Simulation summary

[r2SCAN] rhombohedral ordered AlP₀.₅Sb₀.₅ (space group R3m, no. 160) (remark: without LO-TO splitting): highest phonon wavenumber at q = 0 (without LO–TO splitting) = 435 1/cm
[PBEsol] tetragonal Au₅InF₈ (space group I4̄, no. 82), lattice fixed to that of Ag₅InF₈ (remark: without LO-TO splitting): highest phonon wavenumber at q = 0 (without LO–TO splitting) = 493 1/cm
[HSE06] trigonal Pt₂AgGa₂ (space group P3̄m1, no. 164) (remark: without LO-TO splitting): highest phonon wavenumber at q = 0 (without LO–TO splitting) = 207 1/cm
[PBEsol] tetragonal LiAgAl₂S₄ (space group I4̄, no. 82) (remark: without LO-TO splitting): highest phonon wavenumber at q = 0 (without LO–TO splitting) = 436 1/cm